Simulation summary

DFT-HSE06 gives a Zr atom (bonded to 6 O at 2.06 to 2.33 Å; 2.3 Å from the defect's centre; 0.9 Å into the orthorhombic Hf0.5Zr0.5O2 from the interface) at an O vacancy (charge -2; 0.3 Å into the orthorhombic Hf0.5Zr0.5O2 from the interface) in a stack of o-Hf0.5Zr0.5O2(100) on a-SiO2 (remark: one small model of the interface; the alloy is an ordered stand-in) an intrinsic-atomic-orbital (IAO) charge of Zr (ground state) of 1.46 e.
DFT-HSE06 gives a Zr atom (bonded to 6 O at 1.97 to 2.38 Å; 2.8 Å into the amorphous ZrO2 from the interface) in a stack of amorphous SiO2 with an amorphous ZrO2 overlayer (remark: one small model of the interface) an intrinsic-atomic-orbital (IAO) charge of Zr (ground state) of 1.63 e.
DFT-HSE06 gives a Zr atom (bonded to 5 O at 1.90 to 2.21 Å; 2.8 Å into the amorphous ZrO2 from the SiO2/ZrO2 interface nearest the channel's lower face) in a stack of ZrO2/SiO2 bilayer on (001) silicon (remark: one small model of the interface) an intrinsic-atomic-orbital (IAO) charge of Zr (ground state) of 1.64 e.